DFT results

## Ca2Fe2Si2C in C2/m
r²SCAN + SOC results
Fe orbital moment for magnetization along [401]: 0.040 μB
orbital moment of Fe with magnetisation in the [0.36 0 1] direction: 0.022 μB

## amorphous SiO2, Ni_i defect, mean over sites
HSE06 hybrid DFT results
remark: this method missed its lab check; a learned potential made the glass; HSE06 spreads holes too much in silica
vertical transition level (+1 → 0) relative to the valence band maximum: 7.04 eV
energy separation from the vertical +1 → 0 level up to the conduction band edge: 0.46 eV

## Sr5Bi2As in Pnma
r²SCAN+rVV10 results
volume: 35.7 Å³ per atom

## ZnSb(010) (Pbca)/SrMg2Sb2(0001) (P-3m1) stack
r²SCAN+rVV10 with HSE06 band edges results
valence band discontinuity ΔEv (positive if higher in ZnSb): 0.38 eV
conduction band discontinuity ΔEc (positive if higher in ZnSb): -0.34 eV

## amorphous Zr-Al-Ni (23 at.% Al and 17 at.% Ni, balance Zr)
r2SCAN meta-GGA results
remark: a learned potential made the glass; the density missed its lab check
Young's modulus of elasticity: 82.490 GPa
mean coordination by solid-angle shells: 12.123
mean bond length by solid-angle shells: 3.006 Å

## RbCl2F8 in C2/m
HSE06 hybrid DFT results
largest absolute integrated magnetization in any Cl atomic sphere: 0.13 μB
largest absolute integrated magnetization in any F atomic sphere: 0.11 μB

## HfZr2Ir in I-42m, 193Ir Mössbauer spectrum
r2SCAN meta-GGA results
Ir quadrupole splitting: 4.07 mm/s
Vzz(Ir): 24.4 ×10²¹ V/m²
EFG asymmetry parameter η at the Ir site: 0.72

## Ir2RhScB in P4/mmm
r2SCAN meta-GGA results
B NQCC (absolute value): 0.294 MHz
highest nuclear quadrupole resonance frequency of boron: 0.147 MHz